According to MS-PBEl, monoclinic Cd3PFI2 (Pm, no. 6) has a calculated direct band gap of 1.097 eV.

According to LDA, hexagonal aluminum diboride (AlB2) (P6/mmm, no. 191) has a DOS near EF (about ±0.4 eV) of 0.121 states/eV per atom.

At the HSE06 level, ZrCuGaAl (Pmmm) shows a DOS near EF (about ±0.2 eV) of 0.255 states/eV per atom and a mean magnitude of the group velocity on the Fermi surface of 7.985 10⁵ m/s.

At the r²SCAN level, triclinic BaAu2SiTe3Se (P1, no. 1) (uniaxially strained by +0.8% along [100]) shows a strain-induced change in total energy of 0.147 meV/atom and a uniaxial stress σ (positive in tension) of 0.181 GPa.

At the SOGGA level, L12 TiCo3 ((001)-plane biaxial strain: +1.5%, cell clamped out of plane) shows a total magnetic moment per atom of 0.7 Bohr magnetons per atom.

At the PBEsol level, rhombohedral YScIn2N4 (yttrium scandium indium nitride) (R3m, no. 160) shows an incompressibility of 182 GPa.

At the r²SCAN level, orthorhombic Cd2ZrO4 (cadmium zirconium oxide) (Pbam, no. 55) shows a heat of formation of -2.3 eV per atom.

According to BLYP, cubic TiPH (F-43m, no. 216) (remark: without LO-TO splitting) has a top zone-centre optical mode of 380 cm⁻¹.

At the MACE-MPA-0 (machine-learned potential) level, orthorhombic Ba2Cu3S5 (barium copper sulfide) (Cmmm, no. 65) (remark: without LO-TO splitting) shows a top zone-centre optical mode of 338 cm⁻¹.

According to BEEF-vdW, tetragonal Pb2SnSiAs4 (I-4, no. 82) (with the lattice vectors of Cd2SnSiAs4) has a DOS near EF (about ±0.2 eV) of 0.295 states/eV per atom.

According to PET-OMat-S (machine-learned potential), CrC (Fm-3m) (-0.8% biaxial strain in the (110) plane) has a strain-induced change in total energy of 1.886 meV/atom and a mean in-plane normal stress in the tension-positive convention of -4.595 GPa.

At the PBEsol level, rhombohedral CsTl2BiF6 (cesium thallium bismuth fluoride) (R3, no. 146) shows an electron band mass of 1.09 m_e.

According to PBEsol, B11 TiAu (P4/nmm) (remark: without LO-TO splitting) has a top zone-centre optical mode of 290 cm⁻¹.

According to r²SCAN, LuPt3B (P4mm) has a ρ of 16.53 g/cm³, an avg. NN distance rNN of 2.262 Å, a unit cell dimension a of 3.922 Å, a unit-cell edge length c of 5.034 Å and an average Lu-site bond length (16 nearest neighbors) of 3.084 Å.

According to PBEsol, RbLiSnCl6 (P312) (remark: without LO-TO splitting) has a top zone-centre optical mode of 317 cm⁻¹.

At the WC level, tetragonal CaLa2Ga3 intermetallic (P4/mmm, no. 123) (uniaxially strained by +2.4% along [001]) shows a DOS near EF (about ±0.2 eV) of 0.825 states/eV per atom.